| Crystal | Symmetry | Case | Method | Energy of substitution [eV] |
|---|---|---|---|---|
| D022 NbPd3 | - | Sn replacing Pd (Sn(Pd)) (site 1 of 2), on 1 of 27 sublattice sites | PET-MAD-S 1.6 (machine-learned potential) | 0.56 |
| W5Mo | P4/mmm | V substituting for W (site 3 of 3), 1 in 20 | r²SCAN | -0.42 |